monoclinic Ti2MgS2Se2 (#12)
functional: DFT-PBEsol
mean distance from the Mg site to its 6 nearest neighbours: 2.594 Å

monoclinic MgFeO2 (#12)
functional: DFT-PBEsol
remark: not the ground state
mean distance from the Mg site to its 6 nearest neighbours: 2.082 Å

monoclinic Zn6MgO7 (#12)
functional: DFT-PBE
mean distance from the Mg site to its 6 nearest neighbours: 2.136 Å

Pb6MgZnSe8 (P2/m)
functional: DFT-PBE
mean distance from the Mg site to its 6 nearest neighbours: 2.842 Å

MgCuF3 (P2/m)
functional: DFT-PBE
mean distance from the Mg site to its 6 nearest neighbours: 2.023 Å

monoclinic CoMgPt2O4 (#10)
functional: DFT-PBEsol
mean distance from the Mg site to its 6 nearest neighbours: 1.995 Å

thortveitite-type Mg2As2O7 (C2/m)
functional: DFT-PBE
mean distance from the Mg site to its 6 nearest neighbours: 2.140 Å